* CuSO4 (space group P2_1/m, no. 11): HSE06+D3(BJ) (remark: not the ground state) hole mass (harmonic mean over directions) 2.105 m_e, largest spin moment on one atom 0.753 μB; vs measured: CuSO4 (CuSO4 type, Pnma): ordered moment = 0.8 μB (for Cu, neutron diffraction)
* Hf2Zr2SnS10 (space group C2/m, no. 12), 2D sheet, 1L: LDA hole mass (harmonic mean over directions) 0.309 m_e
* ScOI (space group C2/m, no. 12): r²SCAN+D3(BJ) hole mass (harmonic mean over directions) 0.716 m_e
* Lu2S2Te (space group Immm, no. 71): PBEsol hole mass (harmonic mean over directions) 0.292 m_e, shear modulus (Hill average) 28.15 GPa, Young's modulus (Hill average) 71.34 GPa, Poisson's ratio (Hill average) 0.267, longitudinal speed of sound in a polycrystal 3.659 km/s
* CsHg2TlTe3Se (space group P1): r2SCAN (remark: doubtful) hole mass (harmonic mean over directions) 1.729 m_e
* K3RbAl4As4O2 (space group P1, no. 1): HSE06 (remark: doubtful) hole mass (harmonic mean over directions) 0.450 m_e
* Zr2Sn2S7Se (space group Pm, no. 6), 2D sheet, N = 2 layers: r²SCAN+rVV10 (remark: doubtful) hole mass (harmonic mean over directions) 0.447 m_e
* RbInS2 (space group R-3m): PBEsol (remark: doubtful) hole mass (harmonic mean over directions) 0.658 m_e
* HfMo2O8 (space group P-3m1, no. 164), 2D sheet, N = 2 layers: LDA hole mass (harmonic mean over directions) 3.106 m_e
* Mg4ZnSe5 (space group R3m, no. 160): PBEsol hole mass (harmonic mean over directions) 0.452 m_e, shear modulus (Hill average) 16.63 GPa, Young's modulus (Hill average) 44.97 GPa, elastic constant C11 78.03 GPa, elastic constant C12 38.71 GPa
* MgS2C2O6F6 (space group R-3, no. 148), 2D sheet, 1L: vdW-DF2 (remark: doubtful) hole mass (harmonic mean over directions) 6.155 m_e
* CrS2 (space group R3m, no. 160), 2D sheet, N = 4 layers: HISS (remark: doubtful) hole mass (harmonic mean over directions) 0.507 m_e
* BaSr2CaSb2O (space group I4mm, no. 107): r2SCAN hole mass (harmonic mean over directions) 0.312 m_e
* As2S2Se (space group P21/c), sheet, 2 layers: rVV10 hole mass (harmonic mean over directions) 1.569 m_e
* InSb3S6 (space group P2_1/m, no. 11), 2D sheet, 1L: r²SCAN+D3(BJ) hole mass (harmonic mean over directions) 0.624 m_e
* Pb12S10TeSe (space group C2/m): PBEsol (remark: doubtful: the gap is so narrow that the bands may be inverted) hole mass (harmonic mean over directions) 0.103 m_e
* Hg2MgCd5Te8 (space group Pm, no. 6): r2SCAN hole mass (harmonic mean over directions) 0.150 m_e, energy of mixing from HgCd3Te4 and HgMg3Te4 in the R3m structure 0.647 meV/atom
* Ga3Al2As2P3 (space group F222, no. 22): r2SCAN hole mass (harmonic mean over directions) 0.243 m_e
* InSbS (space group Cm, no. 8): rev-vdW-DF2 hole mass (harmonic mean over directions) 0.411 m_e
* NbV2Ga3F18 (space group P-1, no. 2): r2SCAN hole mass (harmonic mean over directions) 0.773 m_e
* In3Ga3SeTe5 (space group Cm, no. 8): r²SCAN+D3(BJ) hole mass (harmonic mean over directions) 0.391 m_e
* AgBi2O3F (space group P2_1/m, no. 11): optPBE-vdW hole mass (harmonic mean over directions) 1.231 m_e
* Al5N3As2 (space group C2, no. 5): HSE06 hole mass (harmonic mean over directions) 1.207 m_e
* CsRbOsO4 (space group I-4): LDA (remark: doubtful) hole mass (harmonic mean over directions) 9.181 m_e
* Zn3CdAs4O14 (space group P1, no. 1): r2SCAN hole mass (harmonic mean over directions) 1.598 m_e
* HfSn3S5Se3 (space group Pm, no. 6): rVV10 (remark: doubtful: the gap is so narrow that the bands may be inverted) hole mass (harmonic mean over directions) 0.438 m_e
* NaAcPo2 (space group R-3m, no. 166): PBEsol hole mass (harmonic mean over directions) 0.391 m_e, shear modulus (Hill average) 13.44 GPa, Young's modulus (Hill average) 34.06 GPa, elastic constant C11 49.91 GPa, elastic constant C12 15.75 GPa
* KLiMnCl6 (space group P312, no. 149): EV93 (remark: doubtful) hole mass (harmonic mean over directions) 5.420 m_e
* Ba3SrBi4O10 (space group Pmc2_1, no. 26): PBEsol hole mass (harmonic mean over directions) 1.627 m_e, energy of mixing from Sr2Bi2O5 and Ba2Bi2O5 in the Pnma structure 4.238 meV/atom
* Ga2Al3PAs4 (space group Imm2, no. 44): LDA hole mass (harmonic mean over directions) 0.192 m_e
* Sn2S3Se (space group Cm, no. 8): rev-vdW-DF2 (remark: doubtful) hole mass (harmonic mean over directions) 0.879 m_e
* ZnCd2Hg2Se2Te3 (space group Cm, no. 8): r2SCAN hole mass (harmonic mean over directions) 0.107 m_e, energy of mixing from Cd3Hg2Se2Te3 and Zn3Hg2Se2Te3 in the Cm structure 3.240 meV/atom